Simulation summary

According to DFT (PBEsol), Ag2SbOF5 (Imm2) (remark: doubtful: two programs disagree under PBEsol) has a lowest optical phonon frequency at Γ (imaginary shown as negative) of -31.57 1/cm.
According to SevenNet-0 (machine-learned potential), TiCo2PdSi4 (Pm) has a lowest optical phonon frequency at Γ (imaginary shown as negative) of 71.10 1/cm.